formula  space group  case  functional  E<sub>vac</sub> − E<sub>F</sub> [eV]
Si<sub>6</sub>TaV<sub>2</sub>  C222  (001) surface, t<sub>film</sub> = 19.2 Å  DFT (LDA)  4.52
CaGe<sub>2</sub>LaNi<sub>4</sub>  P-6m2  (11-20) surface, t<sub>film</sub> = 8.1 Å  DFT-PBEsol  3.84
TiBi2  Fddd  (100) surface, 7.2 Å film  r²SCAN+SOC  4.19
Co<sub>3</sub>Ni<sub>2</sub>Pd  P3m1  (11-20) surface, t<sub>film</sub> = 3.8 Å  DFT-HSE06  4.27